DFT results

* tetragonal Er2InPd2 (space group P4/mbm): r2SCAN meta-GGA (remark: metallic, and in good metals electrons carry most of the heat) bulk over shear modulus 2.52, longitudinal sound speed 3.79 km/s, transverse sound speed 1.93 km/s, mean sound speed 2.17 km/s, Debye temperature 233 K, minimum lattice thermal conductivity 0.56 W/(m K)
* CaPtAg (space group Imma): r2SCAN meta-GGA mean Bader basin volume (Ca) 13.9 Å³, mean Bader basin volume (Pt) 25.4 Å³, mean Bader basin volume (Ag) 20.2 Å³
* tetragonal CuNiPt6 (space group P4/mmm): r2SCAN with spin–orbit coupling orbital moments (spins along c, Ni) 0.031 μB, orbital moments (spins along a, Ni) 0.022 μB
* orthorhombic Au4Ga4Mg3 (space group Immm): r2SCAN meta-GGA wavelength (dip in reflectance) 480 nm, reflectance (dip in reflectance) 63 %
* orthorhombic Al2Fe3Si4 (space group Cmcm): r2SCAN meta-GGA reflectance (450 nm) 43 %, reflectance (550 nm) 42 %, reflectance (633 nm) 43 %, reflectance (650 nm) 44 %
* triclinic BaFSbSe2 (space group P-1): r2SCAN+rVV10 elastic constant (C24) -1.0 GPa, elastic constant (C25) 1.3 GPa, elastic constant (C26) 0.2 GPa, elastic constant (C34) -1.5 GPa, elastic constant (C35) 8.0 GPa, elastic constant (C36) -0.2 GPa
* tetragonal CaPt2ScZr (space group I-4m2): r2SCAN meta-GGA mean Bader charge (Ca) 1.41 e, mean Bader charge (Sc) 1.52 e, mean Bader charge (Zr) 1.45 e, mean Bader charge (Pt) -2.19 e
* monoclinic Np2CmO6 (space group C2): r2SCAN+U energy above hull 17 meV/atom, density 11.2 g/cm³, net moment 12 μB per formula unit